First-principles data

compound, symmetry, case, theory, remark, "E − E(R-3m order, 12% unlike pairs) [meV per atom]"
rhombohedral Sn2SSe, No. 166, R-3m order with 50% unlike pairs, LAK, doubtful: it includes the strain energy of another functional's geometry, 0.431